crystal, space group, system, theory, result
Nb2VFe, "P4/mmm, no. 123", -, PBEsol, "DOS within ~0.4 eV of E_F 0.964 states/eV per atom; energy of mixing ΔE_mix (reference states: Nb3Fe and V3Fe, both in space group P4/mmm) 5.291 meV atom⁻¹"
ZrV2, P63/mmc, "Ti substituting for V (site 2 of 2), 1 in 24", r2SCAN+D3(BJ), DOS within ~0.4 eV of E_F 1.566 states/eV per atom
fluorite-type AuIn2, -, "Si atom occupying an Au lattice site (SiAu), 1 in 8", MS1, DOS within ~0.4 eV of E_F 0.335 states/eV per atom
IrRhZnAl, F-43m, "Ag substituting for Rh, 1 in 8", r2SCAN, DOS within ~0.4 eV of E_F 0.247 states/eV per atom
Ba8GaFe3Se4, "Cm, no. 8", -, r2SCAN, "DOS within ~0.4 eV of E_F 0.579 states/eV per atom; spin polarization around the Fermi energy -16.60 %; maximum site-projected spin moment 2.900 μB; energy of mixing ΔE_mix (reference states: Ba2GaSe and Ba2FeSe, both in space group Cmcm) -15.75 meV atom⁻¹"
MgLa2Ni4Ge3, P-4m2, -, LDA, DOS within ~0.4 eV of E_F 0.732 states/eV per atom
La2ZrPd9, P4/mmm, "neutral Pd vacancy (site 4 of 4), 24-atom cell", PBEsol, DOS within ~0.4 eV of E_F 0.225 states/eV per atom
BaSc2S3, "P-3m1, no. 164", "Ta atom occupying a Sc lattice site (TaSc), 1 in 8", MS-PBEl, DOS within ~0.4 eV of E_F 0.415 states/eV per atom
CaCu2Si, "P63/mmc, no. 194", "Pt atom occupying a Cu lattice site (PtCu), 1 in 16", AM05, DOS within ~0.4 eV of E_F 0.364 states/eV per atom
LaSc2Ga2, I4/mmm, "Ta substituting for Sc, 1 in 10", r2SCAN+SOC, DOS within ~0.4 eV of E_F 0.886 states/eV per atom
W3Mo5, "Pmm2, no. 25", "Cr atom occupying a Mo lattice site (CrMo) (site 4 of 5), 10% Cr", HSE06, DOS within ~0.4 eV of E_F 0.370 states/eV per atom
Y4Bi3, "I-43d, no. 220", "neutral native Bi interstitial (Bi_i), 28-atom cell", HSE06, DOS within ~0.4 eV of E_F 0.678 states/eV per atom
Ba2LiAgCu2As4, "P-4m2, no. 115", -, PBEsol+D3(BJ), DOS within ~0.4 eV of E_F 0.379 states/eV per atom
Ru3Rh2Co5, "P3m1, no. 156", -, N12, DOS within ~0.4 eV of E_F 1.328 states/eV per atom; spin polarization around the Fermi energy -7.48 %; maximum site-projected spin moment 1.651 μB
YAuSi, "P31m, no. 157", "Ag atom occupying an Au lattice site (AgAu), 1 in 9", r2SCAN+SOC, DOS within ~0.4 eV of E_F 0.183 states/eV per atom
Sr5Ag2In, Fmmm, "La substituting for Sr (9-fold site), 1 in 20", rMS-RPBEl, DOS within ~0.4 eV of E_F 0.822 states/eV per atom